First-principles data

tetragonal Ba2YTaO6 by r²SCAN -> formation energy -3.48 eV/atom
Mn13 Pd7 Si1 in Imm2 by r²SCAN -> formation energy -0.36 eV/atom
Mn1 P1 Rh1 in P-62m by r²SCAN -> formation energy -0.74 eV/atom
Fe21 Li1 O32 in C2 by r²SCAN+U -> formation energy -1.70 eV/atom
Mo1 O7 W1 Zr1 in P21 by r²SCAN+rVV10 -> formation energy -2.69 eV/atom
Ag1 O5 P1 Ru1 in Pnna by HSE06+D3 -> formation energy -1.41 eV/atom
ScTi3N5 in Cm by r²SCAN -> formation energy -1.75 eV/atom
rock-salt CrSe in Fm-3m by r²SCAN -> formation energy -0.69 eV/atom
Cu1 O4 Rb2 V1 in C2/c by r²SCAN -> formation energy -2.06 eV/atom
ordered W0.5Mo0.5Te2 in P-6m2 by r²SCAN -> formation energy -0.19 eV/atom
InNbF8 in Pbcn by r²SCAN+rVV10 -> formation energy -3.15 eV/atom
Cu1 La1 Si1 Te4 in P-42m, no spin by r²SCAN+rVV10 -> formation energy -0.71 eV/atom
Ga1 O4 Sc2 in Pc by r²SCAN -> formation energy -3.20 eV/atom
Fe1 Li2 O4 V1 in I-4m2 by r²SCAN+U -> formation energy -2.20 eV/atom
F6 O1 Si1 Ti1 in P1 by r²SCAN+rVV10 -> formation energy -3.48 eV/atom
HfO2 in C2/m by r²SCAN -> formation energy -3.72 eV/atom; vs expt.: HfO2 (phase not stated): formation enthalpy = -1140 kJ/mol
Ca2 Mn1 O6 Ta1 in P21/c by r²SCAN -> formation energy -3.04 eV/atom
Ce2 Co3 N2 P2 in I4mm by r²SCAN+rVV10 -> formation energy -1.07 eV/atom
As2 Nb3 Rh2 in C2/m by r²SCAN+rVV10 -> formation energy -0.56 eV/atom
Sr2Al2O5 in P21/c by r²SCAN -> formation energy -3.24 eV/atom
As1 Cr1 Cu1 O5 in C2/c by r²SCAN -> formation energy -1.51 eV/atom
Ge1 O5 Ru2 in Cmc21 by r²SCAN -> formation energy -1.26 eV/atom
O7 Sb2 Sn1 in P21/c by r²SCAN+rVV10 -> formation energy -1.63 eV/atom
Co6 Si1 Ta6 in R-3m by r²SCAN -> formation energy -0.14 eV/atom